First-principles data

diffusion of the Co self-interstitial along the coincidence interface of Si-terminated CoSi2(111) with Ru(0001), matched at 7:13 surface cells, rotated by 5.2°, Ru strained by 2% and 2% by r2SCAN meta-GGA (remark: this method missed its lab check; an idealized interface) → E_seg relative to the same defect in bulk CoSi2 (negative = bound) -0.38 eV
diffusion of the Si self-interstitial along the coincidence interface of Si-terminated CoSi2(111) with N-terminated WC-type TaN(0001), matched at 7:12 surface cells, rotated by 10.9°, TaN strained by -2.2% and -2.2% by DFT (PBEsol) (remark: the same calculation in r2SCAN missed its lab check; an idealized interface; the defect's lowest form includes an antisite, and might come apart; a lower structure may exist; the clean interface may be only metastable) → E_seg relative to the same defect in bulk CoSi2 (negative = bound) -2.07 eV
diffusion of the Co vacancy along the Σ9 (221)[1-10] symmetric tilt grain boundary in fluorite CoSi2 by r2SCAN meta-GGA (remark: not checked against measurements) → E_seg relative to the same defect in bulk CoSi2 (negative = bound) -0.75 eV